At the r²SCAN level, polar Pca2₁ ZrO2 with cation-site Gd and anion-site F fractions of 12.5% and 6.25% respectively (no applied stress, one quasirandom Zr28Gd4O60F4 supercell, single-domain homogeneous reversal by way of the T phase (P4_2/nmc)) (remark: the same calculation in r2SCAN+rVV10 missed its lab check; the tetragonal structure is distorted; real films switch at far lower fields) shows an intrinsic coercive field from the path's steepest slope (forward) of 13.3 MV/cm and an intrinsic coercive field from the path's steepest slope (backward) of 7.6 MV/cm.
At the r2SCAN+rVV10 with HSE06 band edges level, interstitial Pt in alpha-As2Te3 (C2/m) (remark: a lower state may be missing; spin-orbit coupling matters here, and is left out; less sure for a partly filled d or f shell; a charge may not be stable; this method missed its lab check) shows a transition level above valence band (+4/+3) of 0.03 eV, a transition level below conduction band (+4/+3) of 0.73 eV, a transition level above valence band (+3/+2) of 0.20 eV, a transition level below conduction band (+3/+2) of 0.57 eV, a transition level above valence band (+2/0) of 0.20 eV and a transition level below conduction band (+2/0) of 0.56 eV.
At the r2SCAN ΔSCF on r2SCAN+rVV10 geometries level, a surface Hf atom (bonded to 6 O, and to O of the adsorbate; 1.2 Å below the adsorbate-free surface's top heavy atom) beside intact adsorbed RuO4 on HfO2(001) (monoclinic, clean surface) (adsorption density 0.95 nm⁻²) (remark: its lab check passed, but had no case like this; the surface is metastable, as it has a lower form; a bond of the surface opens; less sure for a transition metal in a compound) shows a core-level Hf 4f7/2 binding-energy shift (relative to the substrate's own line) of -0.13 eV, an initial-state part of the Hf 4f7/2 shift (relative to the substrate's own line) of -0.23 eV and a final-state (screening) part of the Hf 4f7/2 shift (relative to the substrate's own line) of 0.10 eV.
According to rev-vdW-DF2, the surface reaction [Ir(CH3C(O)CHC(CH2)O)(acac)]_ad → [Ir(acac)]_ad + [CH3C(O)CHC(CH2)O]_ad on the (100) facet of Ir (acac: acetylacetonate) (remark: this method puts whole depositions too far uphill) has a reaction energy (each species adsorbed separately) of -0.29 eV.
According to rev-vdW-DF2, the reaction Ru(CO)4* → Ru(CO)3* + CO* on Ru/Si-terminated CsCl-type RuSi(110) precovered with 16.5 Ru per nm² (0.97 nm² cell) (remark: this method missed its lab check on clean surfaces' barriers; the program warned about an electronic state; an adsorbed state may be short-lived; it may split as it lands) has an activation barrier from the adsorbed reactant of 0.02 eV.
At the LAK on r2SCAN geometries level, a Ga atom (bonded to 4 O; 3.37 Å from the defect) at an O vacancy holding one H (charge +1; as H on metal; the missing O was bonded to 2 Ga and 1 Zn; nearest metals Ga at 1.8 Å, Ga at 2.2 Å, Zn at 2.4 Å, Ga at 2.9 Å and Ga at 3.1 Å) in amorphous gallium zinc oxide with an atomic Ga:Zn ratio of 5:1 (remark: such values missed their lab check; a learned potential made the glass) shows a quadrupole coupling C_Q of ⁷¹Ga of -23.1 MHz.
According to LC-ωPBE-D3(BJ)/SMD//B3LYP-D4, Si-Si scission by OH⁻(aq) (Si model cluster: Si(SiH3)(OH)2-SiH3) (1 extra explicit H2O, 1 M etchant, associative mechanism) (remark: this method missed its lab check; with so few waters the separated reactants lie too high, so the etchant seems too reactive) has a Gibbs energy of the reactant complex relative to the separated reactants (25 °C) of -23.2 kJ/mol, a Gibbs energy of the first transition state relative to the separated reactants (Si-O forms and 2 H transfers, 25 °C) of 18.7 kJ/mol, a Gibbs energy of the first intermediate relative to the separated reactants (adduct, 25 °C) of -11.7 kJ/mol, a Gibbs energy of the second transition state relative to the separated reactants (Si-Si breaks, 25 °C) of 1.6 kJ/mol, a Gibbs energy of the second intermediate relative to the separated reactants (with the bond broken and a new group on the center, 25 °C) of -30.1 kJ/mol and a Gibbs energy of the third transition state relative to the separated reactants (H transfer, 25 °C) of -23.2 kJ/mol.
According to optB86b-vdW on r2SCAN geometries, K migration by the vacancy mechanism in OsAl (Pm-3m) (on Al's site, paired with a vacancy of Al) (remark: not checked against measurements; in the lowest pair an atom of Os has filled the Al vacancy and left its own site empty) has a solute-vacancy binding energy (positive if they attract) of 1.81 eV.
At the binary-encounter-Bethe (BEB) theory on G0W0 levels//ωB97X-D3(BJ) level, gaseous FeCp(CO) (name: carbonyl(cyclopentadienyl)iron) (remark: not checked against measurements) shows a total electron-impact ionization cross section at 50 eV of 17.6 Å², a total electron-impact ionization cross section at 70 eV of 19.0 Å², a total electron-impact ionization cross section at 100 eV of 18.9 Å², a total electron-impact ionization cross section at 200 eV of 15.8 Å², a total electron-impact ionization cross section at 500 eV of 9.74 Å² and a total electron-impact ionization cross section at 1000 eV of 6.05 Å².
According to binary-encounter-Bethe (BEB) theory on G0W0 levels//ωB97X-D3(BJ), gaseous SH(NEt2) (name: (diethylamido)hydridosulfur) (remark: not checked against measurements) has an electron energy at the peak of the ionization cross section of 71 eV.
At the PBEsol at r2SCAN's lattice level, a complex of an interstitial H atom and a Ti substitutional on Hf in zircon-type hafnium silicate (charge 0, C1 symmetry, local vibrational mode: the 2nd highest of 3, in a phonon gap) (remark: its lab check passed, but had no case like this) shows a harmonic wavenumber of 785 cm-1.
At the r²SCAN level, Hf0.5Zr0.5O2 in the polar orthorhombic phase (space group Pca2_1, No. 29) with uncompensated V_O on 3.12% of O sites (polar-phase (111) in-plane lattice, ε∥ = +2%, this phase in its lowest-energy epitaxial orientation, single quasirandom Hf16Zr16O62 supercell) (remark: not checked against measurements) shows an energy relative to the polar Pca21 film of 0.0 meV per formula unit.
According to r²SCAN, an ordered alloy with Hf substituting for 1 of 16 Mo atoms in molybdenum (Im-3m, no. 229) (neutral Mo15Hf supercell, space group Pm-3m) (remark: good to about 1 Å³) has a volume change per Hf atom (from the pure host) of 4.2 Å³.
According to BEEF-vdW on rev-vdW-DF2 geometries, an ordered monolayer of the amine C8H19N (R-NH2 → RNH2*, R = octyl) on clean Al(111) (4.84 molecules/nm², 1 per cell) (remark: this kind of calculation missed its lab check; such changes were mostly too negative; a thicker slab binds a little more weakly; its size may be too small, as electrons can leak through the layer) has a change in work function on coating of -2.39 eV.
At the r²SCAN level, an O atom (bonded to 1 Ga and 2 Zn; 3.87 Å from the defect) at an O vacancy holding two H (charge +2; as one H on metal and a hydroxyl; the missing O was bonded to 2 Ga and 1 Zn; nearest metals Ga at 1.8 Å, Zn at 2.2 Å, Ga at 2.9 Å, Zn at 3.1 Å and Ga at 3.2 Å) in amorphous gallium zinc oxide with an atomic Ga:Zn ratio of 1:1 (remark: such values missed their lab check; a learned potential made the glass) shows a quadrupole coupling C_Q of ¹⁷O of 3.75 MHz and a field-gradient asymmetry η of 0.26.
At the LAK on r2SCAN geometries level, an O atom (bonded to 4 In; 3.28 Å from the defect) at interstitial H (charge +1; as a hydroxyl; nearest metals In at 2.4 Å, In at 2.6 Å, In at 2.7 Å, In at 2.9 Å and In at 3.0 Å) in In2O3 (amorphous) (remark: such values missed their lab check; a learned potential made the glass) shows a quadrupole coupling C_Q of ¹⁷O of 2.96 MHz.